First-principles data

With LC-ωPBE-D3(BJ)/SMD//B3LYP-D4, we obtain for the reaction in which HF cleaves the Ge–N bond of GeF₃-NHGe(OH)₃, a model fragment of an oxidised germanium nitride surface, in an aqueous medium (associative attack at 1 molar etchant, with 3 more water molecules included explicitly) (remark: this method missed its lab check) a ΔG for forming the fourth intermediate, an adduct, from the isolated reactants at 25 °C of -58.5 kJ mol⁻¹, a ΔG of TS5 (Ge–N cleavage) vs. separated reactants at 25 °C of -14.1 kJ mol⁻¹ and a Gibbs free energy of the product complex relative to the separated reactants at 25 °C of -61.4 kJ mol⁻¹.
Calculations on the aqueous cleavage of the Si-Si bond of SiF3-SiF3 (a cluster model of silicon) by F⁻ (3 further explicit waters, etchant at 1 mol/L, associative path) with r2SCAN-D4/SMD//B3LYP-D4 (remark: this method missed its lab check) yield a Gibbs energy of the fourth intermediate relative to the separated reactants, with the bond broken and a new group on the center, 25 °C of -30.4 kJ mol⁻¹ and a Gibbs free energy of the product complex relative to the separated reactants at 25 °C of -166.3 kJ mol⁻¹.
With LC-ωPBE-D3(BJ)/SMD//B3LYP-D4, we obtain for the aqueous cleavage of the Zr-O bond of Zr(OH)3-OZr(OH)3 (a cluster model of ZrO2) by H3PO4 (no further explicit waters, etchant at 1 mol/L, a path on which the metal first binds the new group) (remark: this method missed its lab check; includes the metal's uptake of water; the metal may hold too few waters; forms with a further bridge, which can be much lower, were left out) a ΔG(I4) relative to reactants at infinite separation, bond intact, new group other than water on the metal, 25 °C of -80.5 kJ mol⁻¹, a ΔG of TS5 (Zr–O cleavage) vs. separated reactants at 25 °C of -41.3 kJ mol⁻¹ and a Gibbs free energy of the product complex relative to the separated reactants at 25 °C of -47.5 kJ mol⁻¹.
With r2SCAN-D4/SMD//B3LYP-D4, we obtain for aqueous-phase acidic hydrolysis of the silicon–nitrogen bond by H₃O⁺ in silicon nitride modeled as the Si(NH₂)₂(OH)-NHSiH₃ cluster (associative attack at 1 molar etchant, with 6 more water molecules included explicitly) (remark: this method missed its lab check) a ΔG for forming the fourth intermediate, an adduct, from the isolated reactants at 25 °C of -36.9 kJ mol⁻¹, a free energy of the fifth transition state (hydrogen transfer) with respect to the isolated reactants at 25 °C of -24.1 kJ mol⁻¹, a relative free energy ΔG of the adduct IM5 at 25 °C (separated reactants taken as zero) of -32.8 kJ mol⁻¹, a Gibbs energy ΔG of transition state 6 (silicon–nitrogen bond cleavage) at 25 °C referenced to the reactants at infinite separation of -17.5 kJ mol⁻¹ and a Gibbs free energy of the product complex relative to the separated reactants at 25 °C of -111.9 kJ mol⁻¹.